Computed values

V2CAl (R-3m), on the lattice of V2CSn by DFT-r2SCAN -> average nearest-neighbor distance ⟨d$_{NN}$⟩ 2.266 Å, average Al-site bond length (12 nearest neighbors) 3.004 Å
β-plumbic oxide, +1.5% biaxial strain in the (110) plane, other dimensions held by DFT-r2SCAN -> average nearest-neighbor distance ⟨d$_{NN}$⟩ 2.186 Å, smallest first-neighbour distance of oxygen 2.173 Å, maximum distance from O to its first-shell neighbors 2.209 Å
zinc metagermanate (ZnGeO$_{3}$) (R-3, No. 148), on the lattice of ZnSnO3 by DFT-r2SCAN -> average nearest-neighbor distance ⟨d$_{NN}$⟩ 1.984 Å, average Ge-site bond length (6 nearest neighbors) 1.976 Å
Cu$_{2}$BaO$_{2}$ (I4$_{1}$/amd, No. 141), +4.5% shear strain between [100] and [001] by DFT-HSE06 -> average nearest-neighbor distance ⟨d$_{NN}$⟩ 1.993 Å, smallest first-neighbour distance of oxygen 1.829 Å, maximum distance from O to its first-shell neighbors 1.841 Å